Simulation summary

At the rev-vdW-DF2 level, Al(C2H5)Br2 adsorbed on Al-terminated Al3Ta(110) shows a shortest Al-Ta distance (adsorbate Al, surface Ta) of 2.80 Å, a shortest Al(adsorbate)–Al(surface) bond length of 3.00 Å, a shortest Br-Al distance (adsorbate Br, surface Al) of 2.52 Å, a maximum Al-Br bond length within the adsorbate of 2.58 Å, a d_Al–C of the adsorbed species of 1.99 Å and a d(C–C) in the adsorbate of 1.53 Å.